{"formula": "C11H10AgF3N6O3S", "sg": "P-1", "xc": "r2SCAN+rVV10", "volume [Å³/atom]": 10.2}
{"formula": "Tl2CeBr2Cl4", "sg": "C2/m", "xc": "r2SCAN+rVV10", "volume [Å³/atom]": 31.0}
{"formula": "Ti3AsSe3", "sg": "P63/m", "xc": "r2SCAN meta-GGA", "volume [Å³/atom]": 22.0}
{"formula": "Y2Zr4In3N3", "sg": "C2/c", "xc": "r2SCAN meta-GGA", "volume [Å³/atom]": 18.6}
{"formula": "Ca2Cr2O7", "sg": "P-1", "xc": "r2SCAN+U", "volume [Å³/atom]": 12.9}
{"formula": "manganese aluminum germanide Mn3Al2Ge", "sg": "Cmmm", "xc": "r2SCAN meta-GGA", "volume [Å³/atom]": 13.9}
{"formula": "Sr2RhPd4Sn3", "sg": "P-4m2", "xc": "r2SCAN meta-GGA", "volume [Å³/atom]": 22.0}
{"formula": "thallium niobium fluoride TlNbF6", "sg": "R-3", "xc": "r2SCAN meta-GGA", "volume [Å³/atom]": 19.3}
{"formula": "barium zinc vanadium oxide BaZnV2O7", "sg": "P21/c", "xc": "r2SCAN meta-GGA", "volume [Å³/atom]": 14.2}
{"formula": "Tl2ScPuS4", "sg": "P2/m", "xc": "r2SCAN+rVV10", "volume [Å³/atom]": 24.9}
{"formula": "lanthanum neodymium copper oxide LaNdCu2O4", "sg": "P-3m1", "xc": "r2SCAN meta-GGA", "volume [Å³/atom]": 17.7}
{"formula": "Ti-W-Ga compound Ti3WGa2", "sg": "P4/mmm", "xc": "r2SCAN meta-GGA", "volume [Å³/atom]": 15.8}
{"formula": "Mg-Mn-Ni compound MgMnNi2", "sg": "P4/mmm", "xc": "r2SCAN meta-GGA", "volume [Å³/atom]": 13.1}
{"formula": "yttrium iridium germanide Y4IrGe3", "sg": "Pmm2", "xc": "r2SCAN meta-GGA", "volume [Å³/atom]": 22.6}
{"formula": "Pt-Au compound Pt5Au", "sg": "C2/m", "xc": "r2SCAN meta-GGA", "volume [Å³/atom]": 15.6}
{"formula": "Ta-Mn-Ga compound Ta6MnGa", "sg": "Pm-3", "xc": "r2SCAN meta-GGA", "volume [Å³/atom]": 17.0}